Compound	Space group	System	Method	Median optical transition energy [eV]
perovskite cadmium titanate	Pnma	-0.8% uniaxial strain along [001]	EV93	5.026